Computed values

crystal, method, work of separation [J/m²], shortest distance across [Å], contact potential [eV]
TaN(11-20) (P-6m2) with a Pd2Si(0001) overlayer, r²SCAN+rVV10, 3.34, 1.76, 0.03